Simulation summary

TASK run on oxygen vacancy near the a-SiO2/a-InGaZnO4 interface, 6.4 Å from interface 1 on the amorphous InGaZnO4 side (remark: one site in one model; one charge is only metastable; the defect moves or rebonds away from this site; a lower structure may be missing; the same calculation in HSE06 missed its lab check) finished: defect level (+2/+1) above E_V of a-InGaZnO4 = 3.56 eV
HISS run on interstitial nitrogen near the interface between amorphous Al2O3 and the underlying amorphous InGaZnO4, 1.1 Å into the amorphous InGaZnO4 from interface 1, bonded to 1 Ga + 2 O at charge +3, bonded to 1 Al + 1 Ga + 1 O + 1 Zn at charge -1 (remark: one site in one model; the glass itself may hold the carrier; not converged with the cell's size; the same calculation in HSE06 missed its lab check) finished: defect level (+3/+1) above E_V of a-InGaZnO4 = 2.69 eV